Calculations on Tl2SrO4 [Pnma] with DFT (r2SCAN) yield a thallium phonon band centre of 111 cm^-1, a strontium phonon band centre of 139 cm^-1 and an oxygen phonon band centre of 337 cm^-1.
Calculations on monoclinic BaCuCrSe3 [P21/m, monoclinic] with DFT (r2SCAN) yield an arithmetic mean of the phonon frequencies of 139 cm^-1, a T_D derived from the average phonon frequency of 267 K, a widest phononic band gap of 0 cm^-1, a zero-point vibrational energy (ZPVE) of 25.9 meV atom⁻¹ and a constant-volume specific heat (Cv, 298 K) of 0.293 kJ/(kg K).
Calculations on Gd3ZnAlS7 [P63] with DFT (r2SCAN) yield a gadolinium phonon band centre of 97 cm^-1, a zinc phonon band centre of 151 cm^-1, an aluminum phonon band centre of 336 cm^-1 and a sulfur phonon band centre of 242 cm^-1.
With DFT (r2SCAN), we obtain for monoclinic La2ScInO6 [P21/c, monoclinic] a lanthanum phonon band centre of 128 cm^-1, a scandium phonon band centre of 297 cm^-1, an indium phonon band centre of 183 cm^-1 and an oxygen phonon band centre of 373 cm^-1.
Calculations on orthorhombic Ga2GeO4 [Ama2, orthorhombic] with DFT (r2SCAN) yield a gallium phonon band centre of 248 cm^-1, a germanium phonon band centre of 183 cm^-1 and an oxygen phonon band centre of 453 cm^-1.
With DFT (r2SCAN), we obtain for tetragonal sodium tetrachloropalladate(II) [P4/ncc, tetragonal] a sodium phonon band centre of 147 cm^-1, a palladium phonon band centre of 149 cm^-1 and a chlorine phonon band centre of 175 cm^-1.
With DFT (r2SCAN), we obtain for triclinic CuSbO3F [P-1, triclinic] a copper phonon band centre of 210 cm^-1, an antimony phonon band centre of 225 cm^-1, an oxygen phonon band centre of 464 cm^-1 and a fluorine phonon band centre of 296 cm^-1.
With DFT (r2SCAN), we obtain for orthorhombic FeTeS [Pmn21, orthorhombic] an iron phonon band centre of 252 cm^-1, a tellurium phonon band centre of 158 cm^-1 and a sulfur phonon band centre of 290 cm^-1.
With r²SCAN+U, we obtain for triclinic SrFe2(P2O7)2 [P-1, triclinic] a strontium phonon band centre of 107 cm^-1, an iron phonon band centre of 255 cm^-1, a phosphorus phonon band centre of 641 cm^-1 and an oxygen phonon band centre of 520 cm^-1.
Calculations on cubic SrLa2O4 [Fd-3m, cubic] with DFT (r2SCAN) yield a strontium phonon band centre of 130 cm^-1, a lanthanum phonon band centre of 138 cm^-1 and an oxygen phonon band centre of 318 cm^-1.
With DFT (r2SCAN), we obtain for CuInSeS [I212121] a copper phonon band centre of 110 cm^-1, an indium phonon band centre of 122 cm^-1, a selenium phonon band centre of 156 cm^-1 and a sulfur phonon band centre of 259 cm^-1.
Calculations on rhombohedral molybdenum triboride [R-3m, rhombohedral] with DFT (r2SCAN) yield a molybdenum phonon band centre of 239 cm^-1 and a boron phonon band centre of 658 cm^-1.
With r²SCAN+rVV10, we obtain for orthorhombic RbPbPS4 [P212121, orthorhombic] a rubidium phonon band centre of 65 cm^-1, a lead phonon band centre of 57 cm^-1, a phosphorus phonon band centre of 404 cm^-1 and a sulfur phonon band centre of 225 cm^-1.
Calculations on Cs2CeBr4Cl2 [C2/m] with r²SCAN+rVV10 yield a cesium phonon band centre of 49 cm^-1, a cerium phonon band centre of 136 cm^-1, a bromine phonon band centre of 89 cm^-1 and a chlorine phonon band centre of 133 cm^-1.
Calculations on monoclinic AgCuIn2Te2Se2 [C2, monoclinic] with r²SCAN+rVV10 yield an arithmetic mean of the phonon frequencies of 119 cm^-1, a T_D derived from the average phonon frequency of 228 K, a widest phononic band gap of 0 cm^-1, a zero-point vibrational energy (ZPVE) of 22.1 meV atom⁻¹ and a constant-volume specific heat (Cv, 298 K) of 0.237 kJ/(kg K).
With r²SCAN+U, we obtain for triclinic VSb3(PO4)6 [P1, triclinic] a vanadium phonon band centre of 314 cm^-1, an antimony phonon band centre of 245 cm^-1, a phosphorus phonon band centre of 651 cm^-1 and an oxygen phonon band centre of 520 cm^-1.